Relaxed structures from a DFT study of a Si vacancy near the interface of SiO2 on Si0.75Ge0.25(110) strained to Si

They can include metastable forms and reference structures, such as a clean host or a free molecule. Learned potentials proposed many of the starting structures, and made any amorphous part.

A periodic cell (Ge24H6O73Si127, charge -1, net moment 1 μB), relaxed in r2SCAN:
230
Lattice="10.8886 0 0 0 11.5491 0 -0.1192 0.8476 31.2664" pbc="T T T"
Si 1.513 0.296 0.632
Si 1.522 4.067 0.568
Si 7.989 6.052 0.648
Si 7.96 2.132 0.651
Si 2.879 6.006 0.702
Si 1.482 7.871 0.672
Si 2.746 9.852 0.721
Si 2.919 2.177 0.794
Si 8.097 9.905 0.822
Si 6.652 0.189 0.863
Si 6.712 4.105 0.867
Si 6.73 8.006 0.854
Si 0.025 0.264 2.507
Si 9.515 2.163 2.479
Si 0.038 4.083 2.487
Si 9.511 5.988 2.49
Ge 0.047 7.904 2.601
Si 9.562 9.881 2.64
Si 4.047 6.002 2.738
Si 4.015 9.863 2.705
Si 5.367 0.212 2.793
Si 4.069 2.15 2.806
Ge 5.433 4.085 2.847
Ge 5.415 7.951 2.805
Si 1.279 0.222 4.526
Si 8.181 2.146 4.495
Si 1.297 4.111 4.534
Si 8.214 6.003 4.526
Si 6.795 0.252 4.635
Si 1.343 7.883 4.646
Ge 2.676 9.853 4.648
Ge 8.191 9.858 4.616
Ge 2.644 2.161 4.67
Si 6.883 4.08 4.705
Si 2.717 5.97 4.655
Si 6.824 7.901 4.698
Si -0.008 0.199 6.465
Ge 9.469 2.098 6.528
Ge -0.018 4.087 6.542
Si 9.51 6.036 6.498
Si 5.483 0.227 6.59
Ge 4.094 2.176 6.634
Si 4.13 5.939 6.583
Si -0.014 7.933 6.564
Si 5.415 7.911 6.598
Si 9.526 9.847 6.585
Si 4.085 9.874 6.597
Si 5.597 4.035 6.676
Ge 1.28 0.28 8.475
Si 2.672 2.214 8.549
Ge 2.687 5.989 8.511
Ge 8.143 5.981 8.468
Si 6.736 7.919 8.535
Si 1.347 7.979 8.491
Si 8.12 9.804 8.483
Si 2.709 9.883 8.519
Si 6.844 11.771 8.507
Si 6.989 3.9 8.629
Si 1.243 4.061 8.595
Si 8.468 1.916 8.723
Si 10.48 0.553 10.197
Si 4.09 6.062 10.433
Ge 9.57 6.068 10.433
Si 0.009 8.065 10.428
Si 9.49 9.964 10.375
Ge 5.431 11.824 10.449
Si 4.011 2.201 10.463
Si 10.691 3.945 10.514
Ge 5.463 4.095 10.47
Si 5.402 7.988 10.481
Si 4.021 9.895 10.47
Si 8.335 2.295 12.123
Si 1.139 0.409 12.18
Si 1.276 4.157 12.332
Ge 2.666 6.096 12.342
Si 2.593 10.027 12.341
Si 6.861 0.427 12.364
Si 2.625 2.232 12.361
Si 6.835 4.084 12.416
Ge 8.109 6.098 12.382
Si 6.73 8.048 12.426
Si 1.304 8.074 12.388
Ge 8.139 9.962 12.354
Ge 9.474 2.285 14.213
Si 4.029 2.21 14.268
Si 5.421 4.103 14.3
Si -0.002 4.195 14.302
Ge 4.098 6.109 14.313
Si 9.515 6.11 14.302
Si -0.043 8.028 14.334
Si 9.475 9.92 14.338
Si 3.979 10.024 14.314
Ge -0.018 11.855 14.288
Si 5.433 11.893 14.265
Si 5.375 8.107 14.354
Si 2.764 2.209 16.238
Si 1.45 4.148 16.15
Ge 8.043 6.109 16.182
Si 8.067 9.959 16.232
Si 6.737 11.877 16.227
Ge 8.18 2.244 16.251
Si 6.714 4.135 16.252
Si 2.725 6.08 16.25
Ge 1.304 8.022 16.335
Si 2.699 9.984 16.337
Si 1.326 11.898 16.286
Si 6.655 8.085 16.356
Si 9.491 5.982 18.036
Si 0.172 4.237 18.057
Si 9.397 10.008 18.144
Si 4.099 2.217 18.193
Si 9.647 2.367 18.157
Si 5.428 4.148 18.223
Si 4.019 6.028 18.195
Si 10.655 8.012 18.224
Si 5.442 11.835 18.191
Si -0.051 11.855 18.228
Si 5.27 7.988 18.348
Si 3.986 10.017 18.351
H 3.176 2.204 19.37
O 8.623 2.787 19.388
O 8.596 5.543 19.363
O 1.008 4.384 19.495
O 8.514 10.134 19.543
O 6.419 11.764 19.525
O 6.374 4.144 19.587
O 3.092 6.014 19.561
O 0.845 11.632 19.601
O 3.111 10.307 19.738
O 6.086 7.715 19.786
Si 7.953 4.164 19.925
Si 1.893 5.377 20.426
Si 7.415 10.891 20.444
Si 0.262 7.962 20.505
Si 1.755 10.688 20.553
O 1.005 6.597 21.01
O 1.05 9.3 20.984
H 9.829 7.99 21.164
Si 6.106 8.223 21.313
O 6.644 9.749 21.303
O 8.247 4.159 21.493
O 8.081 11.917 21.504
O 2.485 4.547 21.675
O 1.96 11.493 21.935
O 4.628 8.247 22
O 6.984 7.247 22.293
O 3.098 2.13 22.588
O 4.947 4.015 22.574
Si 3.349 3.721 22.733
Si 8.721 4.624 22.942
Si 7.698 0.857 22.994
O 6.607 2.041 22.991
O 9.184 6.184 23.015
Si 2.087 0.998 23.147
O 9.965 3.74 23.447
Si 8.1 7.3 23.485
O 0.71 1.707 23.63
Si 6.082 3.439 23.593
Si 4.448 8.356 23.606
O 8.417 8.894 23.663
O 9.03 1.298 23.771
O 7.368 4.398 23.831
O 7.014 11.193 23.784
O 3.201 9.29 23.987
Si 10.213 2.31 24.17
O 4.128 6.878 24.213
O 2.932 4.078 24.27
O 5.818 8.95 24.254
Si 7.227 9.74 24.411
O 2.686 11.792 24.458
H 0.377 9.225 24.868
O 0.793 10.09 24.861
O 5.34 3.278 25.035
Si 2.394 10.283 24.981
O 7.836 6.872 25.051
Si 3.896 3.808 25.555
Si 3.618 6.704 25.746
O 10.137 2.549 25.78
O 2.013 6.955 25.85
O 7.597 9.949 25.971
O 10.301 7.159 26.132
O 9.075 4.888 26.336
O 4.016 5.241 26.311
Si 8.816 6.485 26.287
H 6.659 0.718 26.516
O 3.266 2.69 26.519
O 2.89 10.039 26.512
O 4.377 7.85 26.583
Si 0.819 7.033 26.937
Si 9.475 3.445 26.955
Si 6.778 10.898 27.016
O 5.328 10.261 27.23
Si 4.08 9.27 27.3
O 8.148 2.794 27.627
O 8.144 7.041 27.644
O 1.396 1.303 27.796
O 0.893 5.764 27.907
O 1.033 8.31 27.889
Si 2.669 2.28 27.952
O 10.494 3.59 28.209
O 7.508 10.885 28.457
O 9.893 12.025 28.564
O 2.193 3.629 28.719
O 9.709 9.424 28.721
O 3.766 1.484 28.84
Si 0.809 4.459 28.837
O 7.405 4.942 28.925
O 3.857 8.862 28.856
Si 7.475 3.343 29.001
Si 7.439 6.541 29.005
Si 0.568 12.119 28.971
O 5.951 2.833 29.084
O 5.927 7.127 29.086
Si 0.384 9.177 29.073
O 1.14 10.61 29.136
Si 8.96 10.809 29.11
Si 4.823 2.052 29.927
Si 4.776 7.97 29.863
O 8.33 2.896 30.315
O 8.332 6.967 30.3
O 0.698 1.328 30.396
O 0.566 4.846 30.388
O 0.508 8.497 30.53
O 3.799 6.959 30.67
O 8.887 10.892 30.715
O 5.544 0.889 30.787
H 3.567 10.715 30.843
O 4.012 3.032 30.924
O 5.535 8.981 30.867
H 5.611 4.997 31.021

A periodic cell (Ge24H6O73Si127), relaxed in r2SCAN:
230
Lattice="10.8886 0 0 0 11.5491 0 -0.1192 0.8476 31.2664" pbc="T T T"
Si 1.488 0.288 0.641
Si 7.925 2.123 0.647
Si 1.502 4.059 0.567
Si 7.954 6.042 0.645
Si 2.855 6.001 0.699
Si 1.456 7.863 0.662
Si 2.718 9.844 0.722
Si 6.623 0.173 0.847
Si 2.896 2.166 0.797
Si 8.069 9.895 0.816
Si 6.675 4.095 0.859
Si 6.7 7.998 0.857
Si -0.009 0.251 2.522
Si 9.483 2.151 2.478
Si 0.007 4.069 2.48
Si 9.479 5.972 2.484
Ge 0.004 7.895 2.582
Si 9.527 9.869 2.639
Si 4.023 5.993 2.738
Si 3.983 9.852 2.709
Si 5.346 0.194 2.782
Si 4.047 2.133 2.809
Ge 5.406 4.074 2.844
Ge 5.39 7.942 2.815
Si 8.154 2.131 4.496
Si 1.272 4.096 4.521
Si 8.196 5.983 4.527
Si 1.234 0.21 4.553
Si 6.78 0.223 4.618
Si 2.662 5.977 4.634
Si 1.291 7.873 4.623
Ge 2.63 9.833 4.645
Ge 8.181 9.831 4.63
Ge 2.606 2.14 4.663
Si 6.853 4.067 4.703
Si 6.805 7.877 4.704
Si 5.425 0.179 6.536
Ge 9.469 2.091 6.513
Ge 10.862 4.075 6.54
Si 9.493 6.017 6.501
Si 10.856 11.723 6.525
Ge 4.058 2.143 6.615
Si 5.468 4.067 6.61
Si 4.053 5.942 6.559
Si -0.002 7.891 6.585
Si 5.404 7.886 6.607
Si 4.056 9.822 6.574
Si 9.528 9.807 6.602
Si 6.762 11.725 8.44
Si 8.105 2.08 8.497
Ge 8.122 5.985 8.463
Si 1.379 7.89 8.518
Si 6.742 7.931 8.546
Si 2.731 9.805 8.526
Si 8.143 9.819 8.502
Ge 1.341 11.761 8.492
Si 2.708 2.163 8.579
Si 1.249 3.981 8.581
Si 6.787 4.014 8.553
Ge 2.73 5.894 8.577
Ge 9.536 5.966 10.447
Si 0.041 7.908 10.446
Si 9.538 9.781 10.405
Si 10.822 11.733 10.447
Ge 5.433 11.761 10.416
Si 4.056 2.161 10.502
Si 10.702 3.882 10.531
Si 4.169 5.958 10.522
Si 5.423 7.926 10.505
Si 4.038 9.823 10.488
Si 9.226 1.909 10.566
Ge 5.611 3.977 10.644
Si 7.066 0.473 12.144
Si 2.681 2.188 12.404
Si 1.275 4.074 12.38
Ge 2.674 6.024 12.366
Ge 8.151 6.058 12.448
Si 1.337 8.016 12.416
Si 2.703 9.92 12.425
Ge 8.177 9.904 12.354
Si 1.31 11.825 12.357
Si 6.735 8.002 12.451
Si 7.087 3.925 12.677
Ge 9.177 2.525 14.035
Si 5.595 0.412 14.159
Ge 10.722 0.445 14.237
Si 4.097 2.207 14.288
Si -0.033 4.222 14.323
Ge 4.118 6.099 14.328
Si 9.563 6.18 14.347
Si 4.116 10.043 14.322
Si 5.469 4.106 14.379
Si 0.001 8.085 14.359
Si 5.42 8.086 14.399
Si 9.48 9.96 14.353
Si 2.789 2.22 16.241
Si 1.456 4.15 16.154
Ge 8.074 6.123 16.217
Si 8.078 9.979 16.247
Si 6.774 11.914 16.196
Si 1.262 11.978 16.242
Ge 8.196 2.293 16.252
Si 6.719 4.166 16.346
Si 2.738 6.084 16.258
Ge 1.359 8.067 16.337
Si 2.707 10.069 16.29
Si 6.689 8.088 16.391
Si 0.198 4.255 18.079
Si 9.527 6.007 18.059
Si 4.11 2.237 18.215
Si 9.66 2.4 18.158
Si 4.011 6.056 18.223
Si 10.696 8.043 18.229
Si 9.416 10.027 18.155
Si -0.048 11.885 18.231
Si 5.462 11.864 18.16
Si 5.423 4.185 18.299
Si 5.258 8.022 18.346
Si 3.978 10.072 18.328
H 3.18 2.18 19.383
O 8.597 2.82 19.351
O 8.616 5.572 19.375
O 1.034 4.4 19.511
O 6.467 11.769 19.466
O 3.066 6.082 19.572
O 8.546 10.139 19.561
O 0.855 11.662 19.594
O 6.378 4.197 19.655
O 3.122 10.358 19.722
O 6.06 7.76 19.788
Si 7.97 4.194 19.945
Si 1.892 5.413 20.449
Si 7.43 10.91 20.436
Si 0.274 7.999 20.52
Si 1.77 10.726 20.554
O 0.984 6.619 21.028
O 1.08 9.33 20.981
H 9.833 8.047 21.159
Si 6.093 8.261 21.321
O 6.639 9.785 21.292
O 8.323 4.153 21.497
O 8.074 11.952 21.49
O 2.501 4.589 21.687
O 1.968 11.532 21.931
O 4.617 8.287 22.008
O 6.976 7.28 22.289
O 3.101 2.163 22.588
O 4.951 4.046 22.583
Si 3.356 3.752 22.745
Si 7.7 0.887 22.987
O 6.599 2.062 22.988
Si 8.742 4.649 22.955
O 9.179 6.217 23.009
Si 2.094 1.03 23.153
O 9.989 3.787 23.489
Si 8.089 7.323 23.488
O 0.718 1.735 23.638
Si 6.085 3.462 23.597
Si 4.438 8.385 23.616
O 9.037 1.342 23.743
O 8.409 8.914 23.673
O 7.375 4.418 23.817
O 7.032 11.219 23.783
O 3.186 9.31 23.999
Si 10.22 2.338 24.179
O 4.124 6.902 24.216
O 2.935 4.101 24.28
O 5.809 8.985 24.257
Si 7.222 9.768 24.419
O 2.695 11.818 24.457
H 0.354 9.281 24.898
O 0.782 10.138 24.858
O 5.344 3.301 25.041
O 7.822 6.882 25.05
Si 2.385 10.314 24.987
Si 3.899 3.827 25.564
Si 3.608 6.719 25.747
O 10.124 2.549 25.792
O 1.999 6.952 25.847
O 7.582 9.974 25.981
O 10.284 7.162 26.137
O 9.053 4.893 26.338
O 4.018 5.261 26.318
Si 8.799 6.49 26.288
H 6.638 0.736 26.541
O 3.259 2.709 26.523
O 2.873 10.067 26.521
O 4.354 7.871 26.586
Si 0.806 7.037 26.934
Si 9.458 3.452 26.959
Si 6.759 10.913 27.031
O 5.31 10.274 27.247
Si 4.058 9.289 27.307
O 8.13 2.799 27.632
O 8.122 7.042 27.645
O 1.373 1.317 27.8
Si 2.65 2.291 27.948
O 0.879 5.777 27.917
O 1.024 8.323 27.876
O 10.473 3.602 28.215
O 7.489 10.888 28.473
O 9.873 12.03 28.576
O 2.176 3.636 28.725
O 9.696 9.427 28.716
O 3.742 1.485 28.837
Si 0.792 4.468 28.838
O 7.376 4.944 28.937
O 3.831 8.871 28.863
Si 7.455 3.346 29.001
Si 7.414 6.544 29.003
Si 0.55 12.125 28.975
O 5.932 2.83 29.092
O 5.904 7.133 29.091
Si 0.372 9.182 29.062
O 1.125 10.617 29.14
Si 8.945 10.808 29.114
Si 4.8 2.045 29.922
Si 4.746 7.971 29.862
O 8.309 2.897 30.319
O 8.305 6.968 30.305
O 0.676 1.326 30.408
O 0.546 4.846 30.393
O 0.495 8.492 30.517
O 3.77 6.954 30.667
O 8.877 10.874 30.724
O 5.516 0.873 30.776
O 3.992 3.015 30.934
O 5.496 8.975 30.882
H 3.546 10.713 30.851
H 5.566 4.989 31.021

A periodic cell (Ge24H6O73Si127), relaxed in r2SCAN:
230
Lattice="10.8886 0 0 0 11.5491 0 -0.1192 0.8476 31.2664" pbc="T T T"
Si 1.49 0.279 0.626
Si 7.933 2.113 0.642
Si 1.504 4.051 0.566
Si 7.963 6.032 0.642
Si 2.857 5.992 0.696
Si 1.457 7.854 0.662
Si 2.72 9.834 0.711
Si 2.898 2.157 0.789
Si 8.076 9.886 0.814
Si 6.629 0.167 0.851
Si 6.684 4.086 0.856
Si 6.708 7.987 0.852
Si -0.005 0.241 2.502
Si 9.488 2.143 2.471
Si 0.013 4.062 2.488
Si 9.484 5.965 2.487
Ge 0.016 7.884 2.591
Si 9.53 9.859 2.639
Si 4.022 5.981 2.736
Si 3.988 9.841 2.695
Si 5.339 0.189 2.779
Si 4.046 2.13 2.803
Ge 5.409 4.065 2.836
Ge 5.389 7.929 2.804
Si 1.25 0.201 4.518
Si 8.146 2.12 4.479
Si 1.269 4.087 4.54
Si 8.191 5.979 4.524
Si 6.762 0.226 4.621
Si 2.682 5.95 4.649
Si 1.311 7.863 4.632
Ge 2.646 9.829 4.635
Ge 8.155 9.828 4.616
Ge 2.615 2.138 4.662
Si 6.853 4.059 4.697
Si 6.787 7.866 4.702
Ge 9.442 2.075 6.505
Si 9.489 6.019 6.496
Si 10.857 11.723 6.462
Si 5.439 0.2 6.565
Ge 4.054 2.157 6.63
Ge 10.834 4.061 6.553
Si 4.057 5.901 6.597
Si 5.375 7.868 6.607
Si 10.857 7.912 6.558
Si 4.063 9.838 6.574
Si 9.504 9.824 6.576
Si 5.544 4.022 6.652
Ge 1.305 11.774 8.444
Ge 8.123 5.972 8.462
Si 1.333 7.945 8.485
Si 6.72 7.911 8.53
Si 2.723 9.834 8.512
Si 8.109 9.794 8.475
Si 6.807 11.749 8.469
Si 8.359 1.933 8.642
Si 2.649 2.185 8.565
Si 6.931 3.915 8.594
Ge 2.608 5.917 8.552
Si 1.125 3.96 8.656
Si 10.608 0.408 10.225
Ge 5.445 0.292 10.431
Si 4.069 6.061 10.432
Si 0.022 8.021 10.429
Si 9.495 9.904 10.367
Si 4.009 2.205 10.467
Ge 5.451 4.108 10.462
Ge 9.527 6.064 10.45
Si 5.399 7.985 10.478
Si 4.039 9.899 10.466
Si 10.554 3.902 10.688
Si 8.47 2.503 12.102
Si 1.193 0.374 12.206
Si 6.979 0.519 12.265
Ge 2.665 6.094 12.346
Si 2.637 10.007 12.348
Si 2.64 2.227 12.371
Si 1.278 4.145 12.395
Si 6.841 4.177 12.399
Ge 8.109 6.185 12.412
Si 1.315 8.075 12.394
Si 6.721 8.113 12.428
Ge 8.171 10.001 12.35
Si 5.522 0.408 14.209
Ge 9.544 2.324 14.226
Si 4.062 2.23 14.262
Si 5.447 4.124 14.304
Ge 4.118 6.128 14.306
Si 9.534 6.143 14.323
Si -0.019 8.055 14.343
Si 9.492 9.942 14.346
Si 4.043 10.069 14.297
Ge 0.014 11.865 14.294
Si 0.036 4.238 14.368
Si 5.394 8.132 14.363
Si 2.808 2.227 16.243
Ge 8.201 2.266 16.236
Si 1.504 4.174 16.188
Ge 8.065 6.136 16.199
Si 8.088 9.979 16.238
Si 6.766 11.9 16.207
Si 6.743 4.161 16.254
Si 2.764 6.111 16.253
Ge 1.347 8.058 16.329
Si 2.748 10.027 16.324
Si 1.357 11.925 16.292
Si 6.672 8.106 16.365
Si 9.527 6.006 18.043
Si 9.676 2.389 18.146
Si 0.204 4.257 18.077
Si 4.137 2.237 18.201
Si 5.457 4.173 18.23
Si 4.046 6.05 18.203
Si 10.696 8.036 18.222
Si 9.425 10.024 18.15
Si -0.028 11.876 18.231
Si 5.476 11.856 18.182
Si 5.289 8.01 18.361
Si 4.014 10.044 18.353
H 3.205 2.22 19.37
O 8.629 2.812 19.351
O 8.638 5.566 19.37
O 1.014 4.398 19.523
O 6.476 11.775 19.492
O 6.405 4.185 19.589
O 3.103 6.016 19.552
O 8.554 10.139 19.553
O 0.866 11.661 19.601
O 3.129 10.342 19.726
O 6.107 7.731 19.788
Si 7.985 4.187 19.928
Si 1.913 5.394 20.441
Si 7.444 10.902 20.444
Si 0.288 7.985 20.511
Si 1.777 10.716 20.555
O 1.035 6.624 21.014
O 1.074 9.325 20.975
H 9.849 8.009 21.155
Si 6.121 8.238 21.32
O 6.655 9.767 21.29
O 8.294 4.154 21.489
O 8.096 11.933 21.503
O 2.509 4.569 21.686
O 1.98 11.513 21.935
O 4.642 8.257 22
O 7.004 7.26 22.288
O 3.11 2.145 22.59
O 4.962 4.023 22.581
Si 3.366 3.733 22.744
Si 8.741 4.629 22.947
Si 7.711 0.863 23
O 6.615 2.043 22.997
O 9.197 6.191 23.014
Si 2.103 1.013 23.156
O 9.983 3.749 23.464
Si 8.112 7.305 23.49
O 0.724 1.715 23.638
Si 6.094 3.442 23.6
Si 4.456 8.361 23.608
O 8.43 8.897 23.674
O 9.044 1.305 23.769
O 7.381 4.402 23.822
O 7.03 11.193 23.781
O 3.213 9.3 23.986
Si 10.226 2.314 24.179
O 4.128 6.883 24.211
O 2.944 4.085 24.279
O 5.831 8.949 24.252
Si 7.237 9.743 24.418
O 2.703 11.8 24.46
O 0.798 10.106 24.837
H 0.374 9.246 24.87
O 5.351 3.283 25.042
O 7.835 6.867 25.05
Si 2.398 10.291 24.977
Si 3.906 3.812 25.565
Si 3.618 6.705 25.744
O 10.139 2.544 25.789
O 2.01 6.946 25.85
O 7.593 9.954 25.98
O 10.295 7.147 26.137
O 9.062 4.879 26.338
O 4.025 5.246 26.317
Si 8.809 6.477 26.289
H 6.653 0.722 26.526
O 3.266 2.696 26.525
O 2.876 10.039 26.513
O 4.372 7.855 26.579
Si 0.816 7.023 26.935
Si 9.466 3.438 26.958
Si 6.766 10.9 27.022
O 5.314 10.266 27.229
Si 4.068 9.272 27.299
O 8.136 2.784 27.625
O 8.13 7.029 27.644
O 1.38 1.298 27.791
Si 2.655 2.274 27.948
O 0.89 5.756 27.911
O 1.027 8.303 27.885
O 10.477 3.586 28.217
O 7.489 10.877 28.468
O 9.875 12.016 28.565
O 2.178 3.616 28.729
O 9.695 9.414 28.715
O 3.746 1.469 28.838
Si 0.797 4.452 28.838
O 7.384 4.929 28.932
O 3.844 8.858 28.854
Si 7.459 3.33 28.996
Si 7.422 6.529 29.002
Si 0.552 12.111 28.964
O 5.936 2.816 29.085
O 5.911 7.116 29.09
Si 0.37 9.168 29.064
O 1.125 10.602 29.137
Si 8.946 10.797 29.109
Si 4.806 2.033 29.921
Si 4.755 7.959 29.858
O 8.312 2.88 30.313
O 8.313 6.953 30.302
O 0.68 1.318 30.393
O 0.549 4.837 30.391
O 0.489 8.483 30.522
O 3.776 6.949 30.668
O 8.877 10.871 30.718
O 5.523 0.864 30.779
H 3.547 10.697 30.839
O 3.998 3.007 30.93
O 5.508 8.966 30.874
H 5.577 4.98 31.017

A periodic cell (Ge24H6O73Si127), relaxed in r2SCAN:
230
Lattice="10.8886 0 0 0 11.5491 0 -0.1192 0.8476 31.2664" pbc="T T T"
Si 1.499 0.394 0.635
Si 1.512 4.162 0.554
Si 7.986 6.16 0.631
Si 7.953 2.236 0.662
Si 2.869 6.105 0.689
Si 1.473 7.974 0.67
Si 2.736 9.958 0.721
Si 2.905 2.275 0.796
Si 6.72 8.113 0.841
Si 8.08 10.014 0.818
Si 6.646 0.298 0.89
Si 6.704 4.213 0.853
Si 0.022 0.387 2.534
Si 9.51 2.287 2.497
Si 0.031 4.207 2.471
Si 9.511 6.114 2.459
Ge 0.031 8.045 2.594
Si 9.541 10.018 2.641
Si 4.045 6.128 2.716
Si 4.001 9.999 2.71
Si 5.361 0.342 2.82
Si 4.049 2.267 2.816
Ge 5.415 4.2 2.823
Ge 5.399 8.085 2.79
Si 8.181 2.291 4.52
Si 1.305 4.257 4.504
Si 8.189 6.139 4.462
Si 1.255 0.357 4.576
Si 2.696 6.134 4.612
Si 1.334 8.043 4.628
Ge 8.175 10.012 4.627
Si 6.773 0.416 4.674
Ge 2.621 2.293 4.684
Si 6.858 4.215 4.679
Si 6.827 8.044 4.665
Ge 2.689 10.005 4.673
Si 9.486 6.185 6.408
Si -0.025 0.333 6.542
Ge 9.499 2.276 6.544
Ge -0.009 4.27 6.506
Si 4.108 6.126 6.511
Si -0.014 8.067 6.547
Si 5.492 4.217 6.598
Si 5.466 8.054 6.584
Si 4.154 10.026 6.602
Si 9.52 9.977 6.59
Si 5.482 0.433 6.66
Ge 3.987 2.362 6.701
Ge 8.179 6.12 8.398
Ge 1.349 0.373 8.512
Si 6.834 4.157 8.526
Ge 2.711 6.144 8.451
Si 1.385 8.129 8.451
Si 6.778 8.057 8.54
Si 2.781 9.994 8.506
Si 8.15 9.969 8.507
Si 6.897 0.415 8.572
Si 8.329 2.346 8.648
Si 1.082 4.416 8.643
Si 2.524 2.441 8.655
Ge 9.895 5.87 10.124
Si 4.042 6.07 10.42
Si 0.046 8.026 10.376
Si 9.511 9.902 10.411
Ge 5.412 0.303 10.45
Si 3.979 2.235 10.477
Ge 5.426 4.133 10.46
Si 5.433 7.961 10.474
Si 4.073 9.875 10.472
Si 0.001 11.807 10.494
Si 9.798 2.344 10.678
Si 1.002 3.798 12.176
Ge 2.485 5.848 12.229
Ge 8.335 5.918 12.195
Si 2.638 2.109 12.393
Si 8.175 2.144 12.374
Si 6.835 4.058 12.384
Si 1.303 7.93 12.366
Si 6.842 7.873 12.352
Si 2.742 9.786 12.418
Ge 8.161 9.845 12.373
Si 1.381 11.682 12.388
Si 6.79 11.801 12.398
Ge 4.017 5.944 14.226
Si 9.55 5.977 14.245
Si 4.053 2.119 14.283
Ge 9.49 2.129 14.342
Si -0.012 4.043 14.284
Si 5.437 4.016 14.287
Si -0.025 7.908 14.322
Si 5.445 7.881 14.3
Si 5.413 11.762 14.303
Si 4.083 9.814 14.359
Si 9.481 9.791 14.367
Ge 0.016 11.703 14.359
Si 1.468 4.022 16.125
Ge 8.09 5.974 16.14
Si 6.725 4.03 16.245
Si 2.733 5.96 16.226
Si 8.045 9.819 16.236
Si 2.788 2.098 16.25
Ge 8.155 2.108 16.331
Ge 1.311 7.901 16.333
Si 6.667 7.909 16.342
Si 6.723 11.742 16.251
Si 1.381 11.763 16.324
Si 2.745 9.832 16.353
Si 0.19 4.124 18.04
Si 9.529 5.876 18.006
Si 9.395 9.905 18.141
Si 4.108 2.117 18.207
Si 9.662 2.26 18.196
Si 5.439 4.045 18.222
Si 4.029 5.926 18.183
Si 10.666 7.917 18.222
Si -0.03 11.739 18.237
Si 5.438 11.727 18.216
Si 5.29 7.874 18.355
Si 3.997 9.9 18.386
O 8.589 5.45 19.299
H 3.181 2.115 19.38
O 8.687 2.705 19.453
O 1.037 4.271 19.467
O 3.07 5.945 19.521
O 8.54 10.071 19.549
O 6.446 11.696 19.521
O 6.401 4.023 19.568
O 0.83 11.506 19.622
O 6.107 7.618 19.789
O 3.104 10.197 19.755
Si 7.975 4.087 19.928
Si 1.893 5.286 20.404
Si 0.261 7.872 20.511
Si 7.438 10.828 20.453
Si 1.756 10.587 20.585
O 0.981 6.487 20.986
O 1.058 9.194 21.016
H 9.816 7.904 21.142
Si 6.119 8.155 21.312
O 6.656 9.681 21.285
O 8.247 4.167 21.492
O 8.094 11.864 21.507
O 2.508 4.482 21.651
O 1.954 11.43 21.943
O 4.638 8.19 21.987
O 7 7.192 22.294
O 3.098 2.079 22.569
O 4.959 3.965 22.563
Si 3.364 3.667 22.724
Si 8.73 4.603 22.948
Si 7.71 0.821 22.996
O 6.634 2.018 22.989
O 9.205 6.159 23.034
Si 2.083 0.959 23.143
O 9.966 3.699 23.431
Si 8.113 7.275 23.488
O 0.712 1.677 23.631
Si 6.096 3.412 23.594
Si 4.454 8.328 23.593
O 8.423 8.871 23.645
O 9.041 1.251 23.781
O 7.377 4.378 23.834
O 7.003 11.16 23.768
O 3.214 9.277 23.956
Si 10.214 2.28 24.175
O 4.12 6.862 24.216
O 5.828 8.913 24.238
O 2.942 4.04 24.254
Si 7.231 9.712 24.401
O 2.688 11.768 24.454
H 0.377 9.192 24.81
O 0.794 10.056 24.821
O 5.348 3.267 25.035
Si 2.393 10.254 24.955
O 7.834 6.866 25.053
Si 3.903 3.801 25.548
O 10.121 2.55 25.782
Si 3.62 6.709 25.754
O 2.02 6.991 25.869
O 7.604 9.935 25.959
O 10.304 7.199 26.119
O 9.099 4.914 26.339
O 4.004 5.236 26.302
Si 8.828 6.509 26.285
H 6.689 0.728 26.454
O 3.276 2.696 26.527
O 2.878 10.016 26.488
O 4.397 7.849 26.587
Si 0.813 7.082 26.94
Si 9.48 3.466 26.956
Si 6.784 10.915 26.977
O 5.323 10.294 27.173
Si 4.09 9.286 27.271
O 8.145 2.844 27.645
O 8.156 7.082 27.635
O 1.394 1.355 27.814
O 0.871 5.812 27.908
O 1.01 8.358 27.9
Si 2.67 2.327 27.964
O 10.504 3.613 28.207
O 7.492 10.928 28.431
O 9.878 12.087 28.557
O 2.198 3.688 28.716
O 9.69 9.485 28.735
Si 0.805 4.505 28.831
O 3.865 8.922 28.837
O 3.76 1.548 28.878
O 7.41 5.008 28.942
Si 7.478 3.409 29.012
Si 7.445 6.607 28.999
Si 0.549 12.18 28.981
O 5.953 2.902 29.107
O 5.936 7.197 29.09
Si 0.366 9.238 29.075
O 1.122 10.671 29.148
Si 8.938 10.875 29.099
Si 4.816 2.137 29.95
Si 4.781 8.046 29.853
O 8.334 2.975 30.335
O 8.335 7.055 30.292
O 0.664 1.395 30.408
O 0.559 4.905 30.38
O 0.492 8.573 30.542
O 3.796 7.047 30.668
O 8.854 10.988 30.705
O 5.526 0.982 30.83
O 4.01 3.131 30.941
O 5.529 9.072 30.853
H 3.566 10.821 30.851
H 5.61 5.1 31.003
